Computed values

When the reaction C4H9S* + H* → BuSH at a full inhibitor layer of butanethiol (bound by BuSH + NH2* → C4H9S* + NH3; 3.8 per nm²) on amino-functionalized HfO₂(001) (monoclinic phase, μ-NH₂ coverage 3.8/nm², μ-OH coverage 3.8/nm²) (simulation cell cross-section 1.06 nm²) is calculated with HSE06-D3(BJ)//r2SCAN+rVV10 (remark: r2SCAN+rVV10 missed its lab check on layers' densities and losses; a lower path may exist; the slab has a lower form), the activation energy Ea is 1.25 eV.

When the reaction [C8H17O3P]H* + HfCl4 → [C8H17O3P]HfCl3* + HCl at a full inhibitor layer of octylphosphonic acid (bound by OctPO3H2 → PC8H18O3* + ½ H2; 5.4 per nm²), less one molecule per cell, on bare Cu(111) surface (simulation cell cross-section 1.48 nm²) is calculated with optB88-vdW//r2SCAN+rVV10 (remark: not checked against measurements; the reference layer relaxed to a lower form; the top may be a constrained point on the way into the layer), the ETS − E(separated reactants) is 0.61 eV.

When the reaction [C4H9S]* + MoCl5 → Cl* + [C4H9S]MoCl4 at a full inhibitor layer of butanethiol (bound by BuSH → C4H9S* + ½ H2; 5.3 per nm²) on W(110), with half a layer of O in threefold hollows (2×1) (1.70 nm² cell, gas at 10 Pa) is calculated with transition-state theory on r2SCAN+rVV10 (remark: not checked against measurements; a higher saddle may lie on the way; an inhibitor lifts off the surface, over an unknown barrier; each molecule is taken to wait as the bound ion; from a constrained structure, not a true saddle; the adsorbed precursor is ionized, so this holds only at about one per cell; with estimated vibrations), the activation energy for reaction out of the adsorbed state from the Arrhenius equation at 400 °C is 1.58 eV, the lg(A/s⁻¹) for the forward reaction of the adsorbed reactant, T = 400 °C is 12.4 and the log k (base 10, k in s⁻¹) for the surface reaction from the adsorbed state at 400 °C is 0.6.

We ran transition-state theory on optB88-vdW//r2SCAN+rVV10 on the reaction C5H9O2* → C4H9* + CO2 at a full inhibitor layer of pivalic acid (bound by tBuCOOH → C5H9O2* + ½ H2; 3.9 per nm²) on bare TiN(100) surface (simulation cell cross-section 1.78 nm²) (remark: r2SCAN+rVV10 missed its lab check on layers' densities and losses; faster ways of decomposing weren't searched; from a constrained structure, not a true saddle; its electronic state is in doubt; the loss may only thin the layer; the path was followed in a higher electronic state; the saddle may be that of another motion; with estimated vibrations) and found that its log10 of the net rate per site in s⁻¹ at 150 °C, ignoring competing reactions is -24.2, its log10 of the net rate per site in s⁻¹ at 250 °C, ignoring competing reactions is -17.0, its log10 of the net rate per site in s⁻¹ at 350 °C, ignoring competing reactions is -12.2 and its log10 of the net rate per site in s⁻¹ at 450 °C, ignoring competing reactions is -8.6.